{"formula": "near-interface V_O, a-Al2O3 on bixbyite In2O3(001)", "case": "0.0 Å into the amorphous Al2O3 from interface 2, at a site bonded to 2 Al + 2 In", "xc": "HISS", "remark": "one site in one model; the defect moves or rebonds away from this site; includes a wider rearrangement of the stack; not converged with the cell's size; a lower structure may be missing; the same calculation in HSE06 missed its lab check", "+2/0 transition level above the VBM of bixbyite In2O3 [eV]": 3.29}